{"compound": "excess Sn atom dissolved in methylated organosilicate (SiCOH), one –CH3 per Si", "system": "E_F = E_CBM − E_g/2", "method": "DFT-r2SCAN", "remark": "not checked against measurements; the glass is a bond-switching model; a higher charge may be more stable; no lower charge was tried", "energetically favored charge state [e]": 0.00}
{"compound": "SiH₃N(CH₃)₂ adsorbed on a silicon-terminated NiSi₂(111) slab precovered with 8.7 chlorine atoms per nm²", "system": "in-plane cell area 1.15 nm²", "method": "r²SCAN+rVV10//rev-vdW-DF2", "remark": "the same calculation in rev-vdW-DF2 missed its lab check on clean surfaces; the surface itself rearranges", "E_ads (negative if bound) [eV]": -0.38}
{"compound": "pristine Ir(111)", "system": "ordered monolayer of the carboxylic acid C13H23F3O2 (R-COOH → RCOO* + ½ H2, R = 12,12,12-trifluorododecyl), coverage 4.49 molecules nm⁻², 2 per surface cell", "method": "rev-vdW-DF2", "count of tail torsion angles in the gauche state [per cell]": 0, "average number of molecule–surface bonds [per molecule]": 2, "avg. bond length, adsorbate O to substrate Ir [angstrom]": 2.11}
{"compound": "Al2O3 on 4H-SiC(0001)", "system": "Al atom (bonded to 2 O at 1.78 to 1.84 Å, 1 C at 2.00 Å and 1 Al at 2.49 Å; 2.0 Å from the defect's centre; 1.1 Å into the amorphous Al2O3 from the interface at the C face (000-1) of 4H-SiC) at an O vacancy (charge -2; 1.8 Å into the amorphous Al2O3 from the interface at the C face (000-1) of 4H-SiC) in a stack", "method": "PBEsol ΔSCF on HSE06 geometries", "remark": "atoms' shifts narrowly missed their lab check; one small model of the interface; the frozen core made Al's shifts 12% off in test molecules", "E_B − ⟨E_B⟩ for Al 2p (average taken inside the amorphous Al₂O₃ without the defect) [eV]": -2.76, "Al 2p binding energy shift due to initial-state effects, relative to the line averaged over the interior of the amorphous Al₂O₃ before the defect is introduced [eV]": -1.81, "final-state relaxation component of the aluminum 2p photoemission shift from the average line inside the amorphous Al₂O₃ before the defect is introduced [eV]": -0.95}
{"compound": "a-In-Hf-O (In:Hf = 5:1) containing an H_i defect", "system": "sample #6 (155 atoms), Fermi level at the CBM, relative to ½H₂", "method": "HISS", "remark": "a learned potential made the glass; the activation energy is too high, to judge by measurements on In-Ga-Zn oxides", "formation energy of the most stable site plus percolation barrier for migration, charge +1 [eV]": 0.68}
{"compound": "F-Ge(110) surface with each top Ge atom singly terminated", "system": "etch step (*Ge)(*GeF)2GeF + HF(g) → (*GeF)2GeF2 + *GeH (HF breaking the Ge-Ge back bond), simulation cell of 1.36 nm²", "method": "HSE06-D3(BJ)//r²SCAN+rVV10", "remark": "its k-points omit Γ, so the gap may be too wide", "theoretical thin-slab energy gap before the reaction step, taking surface states into account [eV]": 2.43, "slab valence band maximum (VBM) including surface states, relative to vacuum, before reaction [eV]": -7.88, "energy of the lowest unoccupied state of the initial slab, referenced to vacuum [eV]": -5.45, "theoretical band gap of the thin slab at the transition state, including surface states [eV]": 2.02, "theoretical electronic gap of the thin slab model with surface-bound products, counting surface states [eV]": 2.41}
{"compound": "adsorbed Bi monomer on clean NiSi(010) (Miller indices referred to the Pnma cell with shortest edge b)", "method": "transition-state theory on rev-vdW-DF2 with r²SCAN+rVV10's prefactor", "remark": "the same calculation in r2SCAN+rVV10 missed its lab check on barriers; probably depends on the cell's size; the thin slab distorts; the surface is metastable, as it has a lower form", "per-path rate constant for hopping in the lowest-barrier direction at 25 °C [s⁻¹]": 42000, "per-path rate constant for hopping in the lowest-barrier direction at 100 °C [s⁻¹]": 1.4e+06, "per-path rate constant for hopping in the lowest-barrier direction at 250 °C [s⁻¹]": 7.1e+07, "per-path rate constant for hopping in the lowest-barrier direction at 400 °C [s⁻¹]": 6.4e+08}
{"compound": "α-quartz silicon(IV) oxide", "space_group": "P3₂21", "system": "substitutional Cd on the Si site, charge +1, spin 3/2, about C1 symmetry, nucleus: Cd with 5 O at 2.02 to 2.49 Å, part of the defect, 3.08 Å from the atom with the most spin", "method": "r²SCAN on HSE06 geometries", "remark": "a lower, rearranged state exists", "local spin population from Voronoi analysis [electrons]": 0.006}
{"compound": "hexagonal germanium(IV) oxide", "system": "substitutional P on the Ge site complexed with substitutional Al on the Ge site, charge 0, C1 symmetry, local vibrational mode: the 2nd highest of 12, mainly a stretch of O-P", "method": "DFT-r2SCAN", "remark": "its lab check passed, but had no case like this", "Δω_harm (¹⁶O → ¹⁸O at an O site 1.55 Å from the defect P) [cm^-1]": -44.1}
{"compound": "gas-phase oxidative addition Ru(Me-amd)2(CO) + CH3OH → RuH(Me-amd)2(CH3O)(CO)", "system": "Me-amd: N,N'-dimethylacetamidinate", "method": "r²SCAN-D4//ωB97X-D3(BJ)", "remark": "the same calculation in ωB97M-V missed its lab check on transition metals' reaction enthalpies; the path may end in a higher isomer of the product", "heat of reaction ΔH at 298 K [kJ/mol]": -4.9}
{"compound": "gaseous S(OiPr)2", "system": "name: diisopropoxosulfur", "method": "CCSD(T)//ωB97X-D3(BJ)", "remark": "not checked against measurements; spin-contaminated", "vertical detachment energy (VDE) of the anion [eV]": 2.38}
{"compound": "AlN (aluminium nitride)", "system": "substitutional O on the N site complexed with substitutional C on the N site, charge -1, spin 1/2, about Cs symmetry, nucleus: N with 4 Al at 1.87 to 1.90 Å, 1.9 Å from the atom with the most spin, mean of 2 alike", "method": "PBEsol on HSE06 geometries", "remark": "this charge is never the stable one; the sign means little, as η is near 1", "¹⁴N NQCC [MHz]": -0.22}
{"compound": "surface dissociation step NH₃* + * → NH₂* + H* on Si/Ti-terminated Ti₅Si₃(0001)", "method": "harmonic transition-state theory on RPBE//rev-vdW-DF2", "remark": "the program warned about an electronic state", "log10 of the forward rate constant in s⁻¹ at 200 °C": 4.5, "log10 of the forward rate constant in s⁻¹ at 300 °C": 5.9, "log10 of the forward rate constant in s⁻¹ at 400 °C": 6.9, "log₁₀(k_−1/s⁻¹), reverse step, per site with θ = 1 for each reacting adsorbate, T = 300 °C": -6.3, "log10 of the reactive sticking coefficient at 300 °C": -3.2}
{"compound": "hydroxylated (1̄11) face of monoclinic-phase ZrO₂ bearing 4.5 bridging OH groups per square nanometer", "system": "N atom (bonded to 2 C and Hf, and to Zr of the surface; one of 2 alike) of intact adsorbed Hf(NMe2)4, at a coverage of 0.75/nm²", "method": "PBEsol ΔSCF on r²SCAN+rVV10 geometries", "remark": "not checked against measurements; a bond of the surface opens", "core-level shift (CLS) of N 1s referenced to the N atom with 2 C and one Hf as nearest neighbors in an isolated Hf(NMe2)4 molecule [eV]": -0.53}
{"compound": "diamond cubic Si", "space_group": "Fd-3m", "system": "Sn on Si's site next to interstitial Cu, net spin 0 μB at charge +1 and 1 μB at charge 0", "method": "DD-r²SCAN", "remark": "such barriers missed their lab check, and real ones can be far lower", "Marcus barrier for electron capture in charge state +1 [eV]": 0.63}
{"compound": "scission of surface-bound CH₃NCH₂ into surface-bound CH₃N and CH₂ on the Co/Si termination of CoSi₂(110)", "method": "r²SCAN+rVV10//rev-vdW-DF2", "remark": "the same calculation in rev-vdW-DF2 missed its lab check", "activation energy from the adsorbed reactant [eV]": 0.74, "apparent activation barrier, referenced to the gas-phase reactant [eV]": -1.35}